Calculated properties

Formula & Space group & Case & Functional & Remark & Result \\
\hline
diamond cubic silicon & Fd-3m & Sb-Te pair (Sb_Si–Te_Si), charge 0, spin 1/2, about C3v symmetry, nucleus: Sb with 3 Si at 2.54 Å and 1 Te at 3.25 Å, part of the defect, 4.05 Å from the atom with the most spin & HSE & the cell is far too small for this state; rough, as it's sensitive to the k-mesh; the isotropic part lacks core polarization & principal component of the ¹²¹Sb hyperfine A tensor with the lowest absolute value -10.9 MHz; ¹²¹Sb HFC tensor principal value (intermediate in magnitude) -16.4 MHz; ¹²¹Sb HFC tensor principal component (largest in magnitude) -16.4 MHz \\
3C-gallium phosphide & - & Mn-for-Ga substitution (Mn_Ga), charge 0, spin 2, about C3v symmetry, nucleus: Mn with 4 P at 2.40 to 2.42 Å, part of the defect and with the most spin & HSE & not checked against measurements; rough, as it's sensitive to the k-mesh & C_Q(⁵⁵Mn) 41.9 MHz; EFG asymmetry (V_xx − V_yy)/V_zz 0.00 \\
amorphous Ga-Zn-O with Ga:Zn = 1:5 & - & O atom (bonded to 1 Ga and 3 Zn; 2.83 Å from the defect) at an O vacancy (charge +2; the missing O was bonded to 2 Ga and 1 Zn; nearest metals Zn at 2.3 Å, Ga at 2.9 Å, Ga at 2.9 Å, Zn at 3.0 Å and Zn at 3.2 Å) & LAK on r2SCAN geometries & such values missed their lab check; a learned potential made the glass; includes a lasting rearrangement of the glass & electric quadrupole coupling constant C_Q of the O-17 nucleus 3.54 MHz \\
InAs(110) surface without adsorbates & - & reaction Bi(CH3)3(g) → Bi(CH3)2* + CH3* (dissociative adsorption; Bi(CH3)2 goes to the As atom and CH3 to the In atom) at two bonded surface atoms (bare In and bare As), 1.57 nm² supercell & HSE06-D3(BJ)//r2SCAN+rVV10 & r2SCAN+rVV10 missed its lab check on barriers; a higher saddle may lie on the way; a lower path may exist & activation barrier from the adsorbed state 1.48 eV; ΔE_TS with reactants at infinite separation as reference 0.38 eV; reverse activation energy 1.93 eV; max(E_j − E_i) over all states i and later states j of the reaction path 1.48 eV \\
oxygen vacancy near the GeO2/Ge(001) interface & - & 1.9 Å into the amorphous GeO2 from interface 1, total charge +1, reaction: Ge-H-Ge → Ge-Ge + H on a nearby anion & HISS + transition-state theory with a kT/h prefactor & one path at one site in one model; the products have a lower arrangement; not checked against measurements & log10 k_r (s⁻¹, ZPE-corrected, T = 125 °C) -17.2; log10 k_r (s⁻¹, ZPE-corrected, T = 400 °C) -4.7 \\
zinc-blende GaAs & F-43m & F on As's site, net spin 1 μB at charge +1 and 0 μB at charge 0 & DD-r2SCAN & one charge is never the lowest (negative U); it has rearranged away from the named sites; one vibration describes it poorly; such values missed their lab check & ħΩ (charge +1, +1/0 configuration coordinate) 10 meV; S (q = 0, from the q = +1 geometry) 56; ħΩ (charge 0, +1/0 configuration coordinate) 14 meV; full width at half maximum of the emission band at 0 K for electron capture at charge +1 0.13 eV \\
alpha-aluminum oxide & R-3c & Ga-O pair (Ga_Al–O_i), charge -1, spin 1/2, about C1 symmetry, nucleus: O with 3 Al at 1.85 to 2.05 Å and 1 O at 1.86 Å, part of the defect, 1.86 Å from the atom with the most spin & r2SCAN on HSE06 geometries & this charge is never the stable one; in a test radical the isotropic part was over 25% off the all-electron value & ¹⁷O Fermi contact term -91.5 MHz; ¹⁷O dipolar hyperfine coupling T (A∥ = a_iso + 2T) -78.1 MHz \\
dangling bond on a Ge atom back-bonded to two Ge and one Si, near the interface between SiO2 and unstrained Si0.25Ge0.75(001) & - & 0.5 Å into the Si0.25Ge0.75 from interface 2, total charge 0, reaction: Ge-H + HF → Ge-F + H2 & HISS + transition-state theory with a kT/h prefactor & one path at one site in one model; the products have a lower arrangement; not checked against measurements & log10 k_r (s⁻¹, ZPE-corrected, T = 125 °C) -1.9; log10 k_r (s⁻¹, ZPE-corrected, T = 400 °C) 4.4 \\
addition reaction WOF4 + HF → W(OH)F5 in the gas phase & - & - & ωB97X-D3(BJ) & - & Hirshfeld atomic charge q(W) in the product 0.96 e \\
TiSi2O6 (amorphous) & - & reaction Si-O + NH3 → Si-NH2 + H-O of one molecule with one Si-O bond, single site chosen for a low-energy product: bond length 1.61 Å, Si under attack bound to 4 O, departing O bound to 1 Si and 1 Ti with a bond angle of 159° & r2SCAN+rVV10 & barely checked against measurements; a learned potential made the glass; other bonds change too; probably about 0.2 eV too low, to judge by coupled cluster on molecules; the search is unsure in glasses with a metal; the highest of 3 saddles & E_a (from the molecule's lowest state next to the bond) 0.65 eV \\
F-43m phase of BAs with C-for-As substitution at 3.12% of the As positions (doping level 1.1×10²¹ cm⁻³) & - & non-SOC calculation, ordered array of neutral impurities, host at its undoped r2SCAN lattice constants & r²SCAN & the same calculation in HSE06 missed its lab check & calculated change in E_g with doping (host-like valence edge to host-like conduction edge) -0.004 eV \\
substitutional Si on the Ga site near the interface of Si3N4 on the polar faces of Al0.25Ga0.75N & - & 5.8 Å into the Al0.25Ga0.75N from interface 1, the metal face, (0001), of Al0.25Ga0.75N against Si3N4, at a site bonded to 4 N, Fermi level at the VBM of Al0.25Ga0.75N, against Si and α-Ga & HSE & one site in one model; a hybrid's energy for a metal is a doubtful reference; not checked against measurements & formation energy of the defect with charge q = +1 -3.46 eV \\
hafnium silicate & I4_1/amd & La-N pair (La_Hf–N_O), lowest-energy configuration for each charge state & HSE & the pair may not be bound; not checked against measurements & minimum principal component of the elastic dipole tensor, charge state -2, Fermi level at the valence band maximum (positive for expansion) 29.9 eV; elastic dipole P_mid (intermediate eigenvalue, positive for outward expansion of the crystal), charge -2, E_F = VBM 30.3 eV; maximum eigenvalue of the elastic dipole tensor P_ij for q = -2 and E_F = E_VBM (positive = expansive) 35.9 eV \\
gaseous SiMe3(CH2tBu) & - & name: trimethyl(neopentyl)silane & G0W0@ωB97X-D3(BJ)//ωB97X-D3(BJ) & - & BE of occupied level 7 (levels counted from the highest, degeneracies grouped) 13.7 eV; BE of occupied level 8 (levels counted from the highest, degeneracies grouped) 14.1 eV; BE of occupied level 9 (levels counted from the highest, degeneracies grouped) 14.4 eV; BE of occupied level 10 (levels counted from the highest, degeneracies grouped) 14.9 eV; BE of occupied level 11 (levels counted from the highest, degeneracies grouped) 15.4 eV; BE of occupied level 12 (levels counted from the highest, degeneracies grouped) 15.7 eV \\
a free-standing (112) film of 8 cation layers cut from tetragonal (P42/nmc) ZrO2 & - & indexed on a 3.6 × 3.6 × 5.2 Å cell, bare & r2SCAN+rVV10 & not checked against measurements; it may have no barrier to the lower form; only metastable & eff. coordination no., cation layer 2 from the surface, avg. of both faces 6.0 \\
amorphous In-Zn oxide (In:Zn = 5:1) & - & O atom (bonded to 3 In and 1 Zn; 2.61 Å from the defect) at an O vacancy with one H 4.1 Å away (charge +1; as H on metal; the missing O was bonded to 4 In; the metals nearest to the vacant site are In at 2.2 Å, In at 2.3 Å, In at 2.5 Å, In at 2.7 Å and Zn at 2.9 Å) & LAK on r2SCAN geometries & such values missed their lab check; a learned potential made the glass & electric quadrupole coupling constant C_Q of the O-17 nucleus -1.30 MHz \\
gas-phase ion-pair formation e⁻ + RhCp(CO)(thf) → Rh(CO)(thf)⁺ + Cp⁻ + e⁻ & - & thf: tetrahydrofuran & ωB97M-V//ωB97X-D3(BJ) & not checked against measurements; a ground state's spin is unsure & 0 K thermochemical limit for the reaction 7.62 eV \\
hydroxylated (101) face of α-cristobalite SiO2 with 4.9 OH nm⁻² present as single silanols & - & band of the C-C stretch of CH3 bonded to C (the lower in wavenumber of 2 such; one mode per cell) at the reacting site after the step O-H* + Ru(EtCp)(dmpd) → O-Ru(dmpd)* + EtCpH (dmpd = 2,4-dimethylpentadienyl), 1.6 nm² surface cell & rev-vdW-DF2 & such values missed their lab check in r2SCAN+rVV10; the product may have lower forms & harmonic vibrational frequency 860 cm^-1 \\
Si–H bond oxidation in SiF3-H by aqueous ClO⁻ & - & 3 extra explicit H2O, [etchant] = 1 M, multistep oxidation pathway & ωB97M-V/SMD//B3LYP-D4 & this method missed its lab check; no saddle was found, so a constrained structure stands in for it & electronic energy of transition state 1 (silicon–oxygen bond formation) referenced to the infinitely separated reactants -18.4 kJ/mol \\
CH3O adsorbed on a (111) iridium surface already carrying 1.9 acetylacetonate groups per square nanometer & - & 1.61 nm² cell, acac: acetylacetonate & RPBE//rev-vdW-DF2 & the same calculation in rev-vdW-DF2 missed its lab check on clean surfaces; the clean surface's cell may differ in width & change in adsorbate binding energy from the clean surface (positive = weakened, negative = strengthened) -0.06 eV \\
wurtzite gallium nitride & - & Cd-Mn pair (Cd_Ga–Mn_Ga), charge 0, spin 3/2, about Cs symmetry, nucleus: Ga with 4 N at 1.93 to 1.96 Å, 3.21 Å from the atom with the most spin, mean of 2 alike & HSE & the isotropic part lacks core polarization & gallium-69 hyperfine parameter along the principal axis of weakest coupling 28.9 MHz; middle principal value of A(⁶⁹Ga) by magnitude 29.1 MHz; largest-magnitude principal value of the ⁶⁹Ga hyperfine tensor 34.3 MHz \\
amorphous In-Ga-Zn oxide (In:Ga:Zn = 2:3:1) & - & O atom (bonded to 4 In at 2.14 to 2.36 Å), defect-free, quenched sample 4 & LAK on r2SCAN geometries & such values missed their lab check; a learned potential made the glass; the sign means little, as η is near 1 & electric quadrupole coupling constant C_Q of the O-17 nucleus 2.32 MHz \\
the aqueous equilibrium [WO3(OH)]⁻ + C6H6O ⇌ [WO2(C6H5O)(OH)2]⁻ & - & ligand, in any protonation state: phenolate & PBE0-D3(BJ)/SMD//B3LYP-D4 with no outer waters & not checked against measurements, and ωB97M-V/SMD's mean absolute error on binding constants is 9.3 log units & log K_eq at 25 °C -4.4 \\
chlorinated rutile TiO2(110), with 2.6 terminal Cl and 2.6 bridging Cl per nm² & - & recoil ejection of Cl from the surface, outward normal impulse on an outermost chlorine atom bound to 1 surface titanium atom, recoil energy 4.646 eV, one trajectory in a 1.15 nm² simulation cell at 0 K & r2SCAN molecular dynamics & - & maximum attractive force on the departing Cl atom 2.60 eV/Å; upward shift of the chlorine atom where the force is largest 0.59 Å; exit angle relative to the surface normal as the chlorine breaks free 1 °; in-plane E_k of the Cl recoil as it escapes the surface 0.00 eV; kinetic energy of the substrate when Cl clears the surface 0.14 eV; greatest atomic displacement in the substrate at the instant the recoiling Cl escapes 0.32 Å \\